DFT results

barium nickel germanide BaNiGe [No. 62], B at an interstitial site by r2SCAN → relaxation volume Ω_rel of an interstitial boron atom 13.2 Å³, difference in total cell magnetic moment (with minus without one interstitial B atom) 0.00 Bohr magnetons
alpha-Si3N4, B at an interstitial site by r2SCAN → relaxation volume Ω_rel of an interstitial boron atom 11.5 Å³, difference in total cell magnetic moment (with minus without one interstitial B atom) 1 Bohr magnetons